Simulation summary

Crystal; Symmetry; System; Theory; Remark; Result
bcc W(110) surface with randomly deposited N at a coverage of 7.9 atoms/nm² after annealing; -; ensemble average over 2 supercells, each 114 Å² in surface area; PBEsol + Boltzmann transport; the same calculation in r2SCAN missed its lab check; "1 − p, with p the Fuchs specularity parameter (0 for specular reflection) 0.626; resistivity size-effect coefficient per surface, Δρ × t, thick-film limit, average over current directions 8.40 μΩ cm nm; one surface's contribution to (ρ − ρ_0)d in a thick film with current along [001] 10.48 μΩ cm nm; one surface's contribution to (ρ − ρ_0)d in a thick film with current along [1-10] 6.32 μΩ cm nm"
diamond cubic Si; Fd-3m; interstitial F next to interstitial O, charge +1, C1 but nearly Cs symmetry, local vibrational mode: the 3rd highest of 3, mainly a stretch of Si-F; r2SCAN; -; "mode kinetic energy fraction on the defect F 0.68; squared amplitude of the normalized mass-weighted eigenvector on a Si atom 1.61 Å from the defect O 0.25; vibration angle of the defect's F atom from a ⟨111⟩ direction 17 degrees"
bare Co(0001) surface; -; "surface Co atom (bonded to 9 Co, and to Al of the adsorbate; level with the adsorbate-free surface's top heavy atom; one of 3 alike) beside reacted AlMe3 (split into CH3Al (on Co) and 2 × CH3 (on Co)), adsorbed at an areal density of 1.19/nm²"; PBEsol ΔSCF on r²SCAN+rVV10 geometries; "its lab check passed, but had no case like this; its calibration, in a metal, may not carry over; other products may be lower; about the mean of a spin-split line"; binding energy of the Co 2p3/2 photoemission line (zero at the Fermi level, calibrated using one measured line) 778.19 eV
V_O near an interface of HfO2/SiO2/Si(110); -; 0.3 Å into the amorphous SiO2 from interface 1, the upper (110) face of Si against SiO2, total charge 0, reaction: Si-Si + H2 → Si-H + H-Si; RPBE + transition-state theory with a kT/h prefactor; "one path at one site in one model; not checked against measurements"; "lg(k_f/s⁻¹), ZPE-corrected, at 125 °C -3.4; lg(k_f/s⁻¹), ZPE-corrected, at 400 °C 3.5; log10(k_rev/s⁻¹) with zero-point energy correction at 125 °C -12.8; log10(k_rev/s⁻¹) with zero-point energy correction at 400 °C -2.0"
S7 Y5; C2/m; r²SCAN geometry, b < c < a setting; r²SCAN + SOC + Boltzmann transport with a constant mean free path; not checked against measurements; "transverse orbital magnetoresistance Δρ/ρ at Bλ = 100 T nm (averaged over three axes) 0.86 %; transverse orbital magnetoresistance Δρ/ρ at Bλ = 1000 T nm (averaged over three axes) 45 %; three-axis-averaged longitudinal orbital magnetoresistance at Bλ = 100 T·nm 0.18 %; three-axis-averaged longitudinal orbital magnetoresistance at Bλ = 1000 T·nm 7.5 %"
α-cristobalite SiO2(101) with OSiMe3 and OH coverages of 2.4 and 2.4 nm⁻²; -; "surface O atom (bonded to H and Si, and to Ga of the adsorbate; 3.4 Å below the adsorbate-free surface's top heavy atom) beside intact adsorbed GaMe3, adsorbed at an areal density of 0.61/nm²"; r²SCAN+rVV10; one of several forms of this termination; "O–H bond length 0.97 angstrom; O–Si bond length 1.65 angstrom; d(O–Ga_ads) 2.24 angstrom"
cyclo-C(CHCH2)CHCHCHCHCH_ads at the Mo(111) surface; -; -; rev-vdW-DF2; -; "ZPE change on adsorption -0.15 eV; q_ads (Bader) -1.47 e; ΔΦ upon adsorption (1 adsorbate per 1.2 nm²) -0.52 eV; harmonic ν_max of the adsorbate 3074 cm^-1"
the gas-phase dissociative ionization e⁻ + Cu(nacnac)(NH3) → Cu(NH3)⁺ + nacnac + 2 e⁻; -; nacnac: N,N'-dimethyl-2,4-pentanediiminato; ωB97M-V//ωB97X-D3(BJ); not checked against measurements; thermochemical threshold at 0 K 9.41 eV